First-principles data

YPt2Al [P63/mmc] was studied in DFT-r2SCAN, where its elastic constant (C11) equals 213 GPa, its elastic constant (C12) equals 129 GPa, its elastic constant (C13) equals 94.3 GPa, its elastic constant (C33) equals 184 GPa and its elastic constant (C44) equals 56.9 GPa.
Within DFT-r2SCAN, Cu1 Ni1 S4 Sb1 [Imma] is found to have an elastic constant (C44) of 58.9 GPa, an elastic constant (C55) of 54.3 GPa and an elastic constant (C66) of 29.7 GPa.
Within DFT-r2SCAN, LaMgAg2Au4 [R-3m] (remark: elastically unstable) is found to have an elastic constant (C11) of 137 GPa, an elastic constant (C12) of 80.3 GPa, an elastic constant (C13) of 68.1 GPa, an elastic constant (C33) of 85.8 GPa, an elastic constant (C44) of 10.3 GPa and an elastic constant (C14) of -18.7 GPa.
Rh4 Sc5 Si6 [Immm] was studied in DFT-r2SCAN, where its elastic constant (C11) equals 216 GPa, its elastic constant (C12) equals 116 GPa, its elastic constant (C13) equals 88.5 GPa, its elastic constant (C22) equals 257 GPa, its elastic constant (C23) equals 86.7 GPa and its elastic constant (C33) equals 210 GPa.
Ni4 Sc5 Zr1 [P4/mmm] was studied in DFT-r2SCAN, where its elastic constant (C11) equals 170 GPa, its elastic constant (C12) equals 70.1 GPa, its elastic constant (C13) equals 69.2 GPa, its elastic constant (C33) equals 150 GPa, its elastic constant (C44) equals 48.7 GPa and its elastic constant (C66) equals 41.2 GPa.
Within DFT-r2SCAN, CuV3O8 [Cm] is found to have an elastic constant (C11) of 150 GPa, an elastic constant (C12) of 146 GPa, an elastic constant (C13) of 67.4 GPa, an elastic constant (C22) of 220 GPa, an elastic constant (C23) of 54.9 GPa and an elastic constant (C33) of 57.8 GPa.
Within r2SCAN+rVV10, TaS2 [R-3m] is found to have an elastic constant (C11) of 177 GPa, an elastic constant (C12) of 39.4 GPa, an elastic constant (C13) of 10.4 GPa, an elastic constant (C33) of 50.6 GPa, an elastic constant (C44) of 7.7 GPa and an elastic constant (C14) of -0.5 GPa.
Within DFT-r2SCAN, Ba3Cu4As4 [C2/m] is found to have an elastic constant (C46) of -2.2 GPa.